Computed values

Crystal & Symmetry & Case & Theory & Result \\
\hline
ErAgSn2(2 1 2) surface & P4/mmm, tetragonal & - & r2SCAN+rVV10 & surface energy 1.05 J/m2 \\
Zn$_{4}$SeS$_{3}$ & R3m & - & HSE06 & calculated least direct gap 2.73 eV; calculated band gap with spin-orbit coupling 2.60 eV \\
GaNaK$_{2}$P$_{2}$ (010) & Ibam & - & r2SCAN+rVV10 & surface energy 0.27 J/m2 \\
Ca2PdZn & R3m & - & r2SCAN+rVV10 & calculated band gap 0.00 eV \\
KErTe2 & R-3m & - & derived from HSE06, and from the study of doping limits (r2SCAN+rVV10, against HSE06's band edges) & span between the two doping limits 3.19 eV \\
Nb$_{4}$Ba$_{3}$O$_{13}$ & C2/c & - & G0W0 from r2SCAN & calculated band gap by G0W0 6.67 eV \\
Ga$_{2}$Co$_{3}$Y (0001) & P6/mmm & - & r²SCAN & surface energy 1.79 J/m2 \\
Ca3Pd2Ga9 & Immm & (011) surface & r2SCAN+rVV10 & surface energy 1.18 J/m2 \\